an isolated neutral Br–Cd atom pair (lowest electronic state obtained, classical binary collision, repulsive part of the potential only, energy in the centre-of-mass frame) was studied in scalar-relativistic Hartree-Fock (remark: not checked against measurements), where its momentum-transport cross section for collisions at 100 eV equals 4.78 Å², its momentum-transport cross section for collisions at 300 eV equals 3.04 Å², its momentum-transport cross section for collisions at 1000 eV equals 1.71 Å² and its momentum-transport cross section for collisions at 3000 eV equals 0.890 Å².

Within scalar-relativistic PBE0, an isolated neutral Lu–W atom pair (lowest electronic state obtained, classical binary collision, repulsive part of the potential only, energy in the centre-of-mass frame) (remark: not checked against measurements) is found to have a momentum-transport cross section for collisions at 100 eV of 5.00 Å², a momentum-transport cross section for collisions at 300 eV of 3.39 Å², a momentum-transport cross section for collisions at 1000 eV of 2.07 Å² and a momentum-transport cross section for collisions at 3000 eV of 1.24 Å².

an isolated neutral Rb–Bi atom pair (lowest electronic state obtained, classical binary collision, repulsive part of the potential only, energy in the centre-of-mass frame) was studied in scalar-relativistic MP2 (remark: not checked against measurements), where its momentum-transport cross section for collisions at 100 eV equals 5.89 Å², its momentum-transport cross section for collisions at 300 eV equals 3.66 Å², its momentum-transport cross section for collisions at 1000 eV equals 2.05 Å² and its momentum-transport cross section for collisions at 3000 eV equals 1.11 Å².

Within scalar-relativistic Hartree-Fock, an isolated neutral Sn–Re atom pair (lowest electronic state obtained, classical binary collision, repulsive part of the potential only, energy in the centre-of-mass frame) (remark: not checked against measurements) is found to have a momentum-transport cross section for collisions at 100 eV of 5.78 Å², a momentum-transport cross section for collisions at 300 eV of 3.67 Å², a momentum-transport cross section for collisions at 1000 eV of 2.09 Å² and a momentum-transport cross section for collisions at 3000 eV of 1.18 Å².

an isolated pair of neutral Rh and Pb atoms (lowest electronic state found, classical scattering by the repulsive part of the potential, by centre-of-mass energy) was studied in scalar-relativistic ωB97M-V (remark: not checked against measurements), where its momentum-transport cross section for collisions at 100 eV equals 5.71 Å², its momentum-transport cross section for collisions at 300 eV equals 3.74 Å², its momentum-transport cross section for collisions at 1000 eV equals 2.15 Å² and its momentum-transport cross section for collisions at 3000 eV equals 1.21 Å².

an isolated neutral Zr–Hg atom pair (lowest electronic state obtained, classical binary collision, repulsive part of the potential only, energy in the centre-of-mass frame) was studied in scalar-relativistic ωB97M-V (remark: not checked against measurements), where its momentum-transport cross section for collisions at 100 eV equals 5.42 Å², its momentum-transport cross section for collisions at 300 eV equals 3.49 Å², its momentum-transport cross section for collisions at 1000 eV equals 2.02 Å² and its momentum-transport cross section for collisions at 3000 eV equals 1.12 Å².

an isolated neutral Nb–Te atom pair (lowest electronic state obtained, classical binary collision, repulsive part of the potential only, energy in the centre-of-mass frame) was studied in scalar-relativistic MP2 (remark: not checked against measurements), where its momentum-transport cross section for collisions at 100 eV equals 5.56 Å², its momentum-transport cross section for collisions at 300 eV equals 3.47 Å², its momentum-transport cross section for collisions at 1000 eV equals 1.90 Å² and its momentum-transport cross section for collisions at 3000 eV equals 1.03 Å².

an isolated neutral Kr–Cd atom pair (lowest electronic state obtained, classical binary collision, repulsive part of the potential only, energy in the centre-of-mass frame) was studied in scalar-relativistic CCSD(T) (remark: not checked against measurements), where its momentum-transport cross section for collisions at 100 eV equals 4.94 Å², its momentum-transport cross section for collisions at 300 eV equals 3.10 Å², its momentum-transport cross section for collisions at 1000 eV equals 1.75 Å² and its momentum-transport cross section for collisions at 3000 eV equals 0.908 Å².